Simulation summary

transition-state theory on rev-vdW-DF2//r2SCAN+rVV10 gives dicarbonyl(methylcyclopentadienyl)(nitrosyl)molybdenum adsorbed on amorphous Ta2O5 with 4.7 OH per nm² (1.27 nm² cell) (remark: not checked against measurements; one patch of a glass that a learned potential made; the slab has a lower form) a Arrhenius activation energy of molecular desorption (250 °C) of 1.00 eV, a log10 of the rate constant of molecular desorption in s⁻¹ (150 °C) of 7.1, a log10 of the rate constant of molecular desorption in s⁻¹ (250 °C) of 9.3, a log10 of the rate constant of molecular desorption in s⁻¹ (350 °C) of 10.9 and a log10 of the rate constant of molecular desorption in s⁻¹ (450 °C) of 12.0.

transition-state theory on rev-vdW-DF2//r2SCAN+rVV10 gives the reaction [C4H9S]* + Si(OH)(OtBu)3 → OH* + [C4H9S]Si(OtBu)3 (Si(OH)(OtBu)3 = tris(tert-butoxy)(hydroxy)silane) at a full inhibitor layer of butanethiol (bound by BuSH → C4H9S* + ½ H2; 5.9 per nm²) on bare Mo(110) (1.54 nm² cell, gas at 10 Pa) (remark: not checked against measurements; a surface atom is drawn up, over an unknown barrier; an inhibitor lifts off the surface, over an unknown barrier; from a constrained structure, not a true saddle; the final products' energy is unknown; with estimated vibrations) a log10 of the net rate per site in s⁻¹, ignoring competing reactions (150 °C) of -103.6, a log10 of the net rate per site in s⁻¹, ignoring competing reactions (250 °C) of -84.5 and a log10 of the net rate per site in s⁻¹, ignoring competing reactions (350 °C) of -71.5.

transition-state theory on rev-vdW-DF2//r2SCAN+rVV10 predicts that the reaction [C4H12NSi]* + RuCpEt(CO)2 → [C4H12NSi]Ru(C5H5)Et(CO)* + CO (RuCpEt(CO)2 = dicarbonyl(cyclopentadienyl)(ethyl)ruthenium) at a full inhibitor layer of bis(dimethylamino)dimethylsilane (bound by SiMe2(NMe2)2 + H* → SiC4H12N* + C2H7N; 2.1 per nm²), less one molecule per cell, on amorphous SiO2 surface with an OH density of 4.1 nm⁻² (at a gas pressure of 10 Pa, in a 1.45 nm² simulation cell) (remark: not checked against measurements; an unconfirmed saddle; one patch of a glass that a learned potential made; the reference layer relaxed to a lower form; the slab has a lower form; with estimated vibrations) has a log10 of the rate constant of the reaction from the adsorbed state in s⁻¹ (250 °C) of -11.8.

r2SCAN+rVV10 predicts that tetrakis(tert-butoxo)hafnium adsorbed on clean NiAl(110) (0.92 nm² supercell) (remark: crowded by its periodic images) has a change in the cell's dipole moment on adsorption (positive if its positive end points outward) of 0.82 e Å, a change in work function on adsorption of -1.61 eV, a zero-point correction to the adsorption energy of 0.13 eV and a harmonic entropy of adsorption (250 °C, 1 bar) of -313 J/(mol K).

optB88-vdW//r2SCAN+rVV10 gives the reaction Ru(EtCp)2 → C14H17Ru* + H* (by C-H scission; Ru(EtCp)2 = bis(ethylcyclopentadienyl)ruthenium) at a full inhibitor layer of pinacolborane (bound by HBpin → BC6H12O2* + ½ H2; 2.5 per nm²), less one molecule per cell, on clean ruthenium (0001) surface (1.57 nm² supercell) (remark: not checked against measurements; an unconfirmed saddle) a transition-state energy (relative to the separated reactants) of -0.25 eV, an activation barrier (from the adsorbed state) of 0.28 eV and a shift of the transition-state energy by the inhibitor (inhibited less uninhibited surface, each at its best site) of 1.42 eV.

r2SCAN+rVV10 predicts that MoO2Cl2 adsorbed on a full inhibitor layer of (dimethylamino)dimethyl(octyl)silane (bound by SiMe2(nOct)(NMe2) + H* → SiC10H23* + C2H7N; 2.7 per nm²), less one molecule per cell, on amorphous Al2O3 with 7.2 OH per nm² (1.11 nm² cell) (remark: not checked against measurements; it binds more strongly between the inhibitors; one patch of a glass that a learned potential made; the slab has a lower form) has a molecular adsorption energy (negative if bound) of -0.52 eV.

r2SCAN+rVV10 gives the reaction [C5H13O2Si]* + MoCl5 → Cl* + [C5H13O2Si]MoCl4* at a full inhibitor layer of trimethoxy(propyl)silane (bound by Si(nPr)(OMe)3 + H* → SiC5H13O2* + CH4O; 2.5 per nm²) on amorphous HfO2 with 6.7 OH per nm² (1.19 nm² cell) (remark: an unconfirmed saddle; one patch of a glass that a learned potential made) a Bader charge of the reacting Hf atom at the transition state of 2.73 e, a Bader charge of the reacting O atom at the transition state of -1.34 e, a Bader charge of the reacting Mo atom at the transition state of 2.02 e and a Bader charge of the reacting Cl atom at the transition state of -0.71 e.

transition-state theory on rev-vdW-DF2//r2SCAN+rVV10 predicts that MoCl5 adsorbed on a full inhibitor layer of phenol (bound by phenol → C6H5O* + H*; 1.7 per nm²), less one molecule per cell, on a-Si3N4 with an areal density of 4.3 per nm² for NH2 and 4.3 per nm² for NH (at a gas pressure of 10 Pa, in a 1.16 nm² simulation cell) (remark: not checked against measurements; its electronic state is in doubt; one patch of a glass that a learned potential made; the slab has a lower form; with estimated vibrations) has a log10 of the equilibrium fractional coverage by the intact molecule, ignoring reactions (400 °C) of -5.1.

rev-vdW-DF2//r2SCAN+rVV10 predicts that the reaction Ru(tmm)(CO)3 → Ru(CO)3* + tmm* (Ru(tmm)(CO)3 = tricarbonyl(trimethylenemethane)ruthenium) at a full inhibitor layer of isopropanol (bound by iPrOH → C3H7O* + ½ H2; 3.4 per nm²), less one molecule per cell, on clean copper (111) surface (1.48 nm² supercell) (remark: not checked against measurements; the inhibitors move aside, over an unknown barrier) has a reaction energy (from the separated reactants to the adsorbed products) of -0.11 eV.

r2SCAN+rVV10 predicts that H2 adsorbed on amorphous MoO3 with 4.1 OH per nm² (a model of molybdenum's native oxide), carrying the product of O-H* + Ru(acac)3 → O-Ru(acac)2* + Hacac (1.46 nm² supercell) (remark: one patch of a glass that a learned potential made; the precursor's own reaction is doubtful) has a change in the cell's dipole moment on adsorption (positive if its positive end points outward) of 0.00 e Å, a zero-point correction to the adsorption energy of 0.04 eV and a harmonic entropy of adsorption (250 °C, 1 bar) of -66 J/(mol K).

transition-state theory on r2SCAN+rVV10 gives the reaction Hf(OiPr)4 → C12H27HfO4* + H* (by C-H scission; Hf(OiPr)4 = tetraisopropoxohafnium) at a full inhibitor layer of butanethiol (bound by BuSH → C4H9S* + ½ H2; 6.1 per nm²), less one molecule per cell, on clean tungsten (110) surface (at a gas pressure of 10 Pa, in a 1.48 nm² simulation cell) (remark: not checked against measurements; the reference layer relaxed to a lower form; with estimated vibrations) a Arrhenius activation energy of the reaction from the adsorbed state (250 °C) of 1.15 eV, a log10 of the prefactor of the reaction from the adsorbed state in s⁻¹ (250 °C) of 9.6, a log10 of the rate constant of the reaction from the adsorbed state in s⁻¹ (250 °C) of -1.5, a log10 of the reverse rate constant in s⁻¹ (250 °C) of 8.3 and a log10 of the reaction probability per collision (250 °C) of -15.2.

optB88-vdW//r2SCAN+rVV10 predicts that H2 adsorbed on amorphous TiO2 slab with a surface OH density of 4.1 nm⁻² after a single ligand exchange between Mo(NMe2)4 and O-H* giving O-Mo(NMe2)3* and Me2NH (1.46 nm² supercell) (remark: not checked against measurements; one patch of a glass that a learned potential made; the precursor's own reaction is doubtful) has a molecular adsorption energy (negative if bound) of -0.07 eV.

transition-state theory on optB88-vdW//r2SCAN+rVV10 gives the reaction OH* + EtOH → OEt* + H2O (EtOH = ethanol) on OH-covered wurtzite CoO(0001) (5.7 bridging OH/nm²) as a model for the native oxide on Co (at a gas pressure of 10 Pa, in a 1.40 nm² simulation cell) (remark: r2SCAN+rVV10 missed its lab check on sticking probabilities; an upper limit; no saddle was found; this method nearly closes the oxide's gap) a log10 of the reaction probability per collision (250 °C) of 0.0.

transition-state theory on optB88-vdW//r2SCAN+rVV10 gives the reaction [C4H9S]* + Hf(NMe2)4 → NMe2* + [C4H9S]Hf(NMe2)3 (Hf(NMe2)4 = tetrakis(dimethylamido)hafnium) at a full inhibitor layer of butanethiol (bound by BuSH → C4H9S* + H*; 4.4 per nm²) on clean NiSi(010) facet (space group No. 62 in the Pnma setting, shortest lattice vector b) (at a gas pressure of 10 Pa, in a 1.13 nm² simulation cell) (remark: not checked against measurements; crowded by its periodic images; from a constrained structure, not a true saddle; the slab has a lower form; with estimated vibrations) a log10 of the rate constant of the reaction from the adsorbed state in s⁻¹ (250 °C) of -34.0.

rev-vdW-DF2//r2SCAN+rVV10 gives the reaction Ru(tmm)(CO)3 → Ru(tmm)(CO)2* + CO* (Ru(tmm)(CO)3 = tricarbonyl(trimethylenemethane)ruthenium) at a full inhibitor layer of 1,2-ethanedithiol (bound by ethanedithiol → C2H5S2* + ½ H2; 3.4 per nm²), less one molecule per cell, on clean TiN(100) (1.78 nm² supercell) (remark: not checked against measurements; other bonds change too; the reference layer relaxed to a lower form) a reaction energy (from the separated reactants to the adsorbed products) of 0.52 eV.

transition-state theory on optB88-vdW//r2SCAN+rVV10 (no better than guessing on published processes) gives the initial uptake of bis(ethylbenzene)molybdenum with no inhibitor on native oxide on Co (wurtzite CoO(0001), 5.7 bridging OH nm⁻²) versus amorphous SiO2 (4.1 OH nm⁻²) (precursor partial pressure 10 Pa) (remark: r2SCAN+rVV10 missed its lab check on sticking probabilities; first steps on ideal surfaces, not a film's selectivity; one patch of a glass that a learned potential made; the limits are for a further step that takes 1 s or no time; the slab has a lower form; this approach missed its lab check on selectivity; this method nearly closes the oxide's gap; uptake on SiO2 is rough; uptake on oxidised Co may be too low) a lower limit of log10 of the uptake rate on oxidised Co over that on SiO2 (150 °C) of -0.6, a lower limit of log10 of the uptake rate on oxidised Co over that on SiO2 (250 °C) of 0.6, a lower limit of log10 of the uptake rate on oxidised Co over that on SiO2 (350 °C) of 0.6, a upper limit of log10 of the uptake rate on oxidised Co over that on SiO2 (150 °C) of 2.6, a upper limit of log10 of the uptake rate on oxidised Co over that on SiO2 (250 °C) of 4.9 and a upper limit of log10 of the uptake rate on oxidised Co over that on SiO2 (350 °C) of 6.5.

transition-state theory on rev-vdW-DF2//r2SCAN+rVV10 gives the reaction Hf(NMe2)4 → Hf(NMe2)3* + NMe2* (Hf(NMe2)4 = tetrakis(dimethylamido)hafnium) on bare β-Mo2N(001) (at a gas pressure of 10 Pa, in a 1.44 nm² simulation cell) (remark: this method missed its lab check on sticking probabilities; its electronic state is in doubt; r2SCAN+rVV10's magnetism here may be an artefact; the saddle may be that of another motion; the slab has a lower form; with estimated vibrations) a log10 of the rate constant of the reaction from the adsorbed state in s⁻¹ (250 °C) of 6.3.

HSE06-D3(BJ)//r2SCAN+rVV10 predicts that the reaction MoO2Cl2 → MoO2Cl* + Cl* at a full inhibitor layer of aniline (bound by aniline + OH* → C6H6N* + H2O; 3.3 per nm²) on hexagonal-phase La2O3(0001) hydroxylated to 10.0 OH groups/nm² (1.20 nm² supercell) (remark: not checked against measurements; other bonds change too; the slab has a lower form; the surface has many forms, and lower ones may exist) has a reaction energy (from the separated reactants to the adsorbed products) of -1.59 eV.

r2SCAN+rVV10 predicts that tricarbonyl(cycloheptatriene)molybdenum adsorbed on bare cubic-phase TaN(100) with a distortion (1.54 nm² supercell) (remark: not checked against measurements; a structure isn't fully relaxed; its electronic state is in doubt; the adsorbed molecule has a nearly broken bond; the ideal slab's distortion is peculiar to this cell) has a molecular adsorption energy (negative if bound) of -3.83 eV.

optB88-vdW//r2SCAN+rVV10 gives the reaction Si-H* + Si3H8 → Si-SiH(SiH3)2* + H2 on Si0.5Ge0.5(100)-(2×1) slab with one H adsorbed on each atom of the surface dimers (1.22 nm² supercell) (remark: r2SCAN+rVV10 missed its lab check on barriers; one random arrangement of the alloy) an activation barrier (from the adsorbed state) of 1.95 eV and a transition-state energy (relative to the separated reactants) of 1.36 eV.

transition-state theory on optB88-vdW//r2SCAN+rVV10 predicts that the reaction Ru(dmpd)* + H2 → RuH* + Hdmpd on hydroxylated monoclinic ZrO2(-111), with 4.5 bridging OH per nm², carrying the product of O-H* + Ru(dmpd)2 → O-Ru(dmpd)* + Hdmpd (at a gas pressure of 10 Pa, in a 1.33 nm² simulation cell) (remark: not checked against measurements; a structure isn't fully relaxed; includes a rearrangement of the surface; the precursor's own reaction is doubtful; the product can fall back, so it assumes a further step that takes 1 s; with estimated vibrations) has a log10 of the net rate per site in s⁻¹, ignoring competing reactions (150 °C) of -13.8, a log10 of the net rate per site in s⁻¹, ignoring competing reactions (250 °C) of -13.3, a log10 of the net rate per site in s⁻¹, ignoring competing reactions (350 °C) of -12.9 and a log10 of the net rate per site in s⁻¹, ignoring competing reactions (450 °C) of -12.7.

transition-state theory on r2SCAN+rVV10 (no better than guessing on published processes) gives the initial uptake of dicarbonyl(cyclopentadienyl)cobalt with no inhibitor on bare Cu(111) versus methylated amorphous SiO2 (a model of SiOCH), with 2.8 Si-CH3 and 1.4 OH per nm² (precursor at 10 Pa) (remark: this method missed its lab check on sticking probabilities; first steps on ideal surfaces, not a film's selectivity; one patch of a glass that a learned potential made; the limits are for a further step that takes 1 s or no time; the slab may have a lower form; this approach missed its lab check on selectivity; uptake on Cu(111) may be too high) a lower limit of log10 of the uptake rate on Cu(111) over that on SiOCH (350 °C) of 11.0 and a upper limit of log10 of the uptake rate on Cu(111) over that on SiOCH (350 °C) of 13.9.

transition-state theory on rev-vdW-DF2//r2SCAN+rVV10 predicts that the reaction C4H9S* + H2 → BuSH + H* at a full inhibitor layer of butanethiol (bound by BuSH → C4H9S* + H*; 5.1 per nm²) on clean C54-TiSi2(001) surface (at a gas pressure of 10 Pa, in a 1.57 nm² simulation cell) (remark: r2SCAN+rVV10 missed its lab check on layers' densities and losses; a higher saddle may lie on the way; the loss may only thin the layer; the slab has a lower form) has a log10 of the net rate per site in s⁻¹, ignoring competing reactions (150 °C) of -13.5, a log10 of the net rate per site in s⁻¹, ignoring competing reactions (250 °C) of -9.3, a log10 of the net rate per site in s⁻¹, ignoring competing reactions (350 °C) of -6.5 and a log10 of the net rate per site in s⁻¹, ignoring competing reactions (450 °C) of -4.5.

transition-state theory on optB88-vdW//r2SCAN+rVV10 predicts that the reaction MoCl5 → MoCl4* + Cl* at a full inhibitor layer of aniline (bound by aniline → aniline*; 1.3 per nm²), less one molecule per cell, on clean iridium (111) surface (at a gas pressure of 10 Pa, in a 1.59 nm² simulation cell) (remark: not checked against measurements; the product can fall back, so it assumes a further step that takes 1 s; with estimated vibrations) has a log10 of the net rate per site in s⁻¹, ignoring competing reactions (250 °C) of 0.5, a log10 of the net rate per site in s⁻¹, ignoring competing reactions (400 °C) of 0.6 and a log10 of the net rate per site in s⁻¹, ignoring competing reactions (550 °C) of 0.6.